Computed values

Compound & System & Method & Remark & ⁶⁷Zn quadrupole coupling constant (C_Q) [MHz] \\
\hline
amorphous InGaZnO4 (cooled at 270 K/ps) & Zn atom (bonded to 5 O; to 4 O without the defect; 3.47 Å from the defect) at an O vacancy holding one H (charge -1; as H on metal; the missing O was bonded to 2 In and 2 Zn; nearest metals Zn at 1.9 Å, In at 2.0 Å, In at 2.5 Å, Zn at 2.8 Å and In at 3.5 Å) & LAK on r2SCAN geometries & such values missed their lab check; a learned potential made the glass; metals trap two of the electrons, and in HSE06 such forms are almost never as stable as charge +1; includes a lasting rearrangement of the glass & 22.7 \\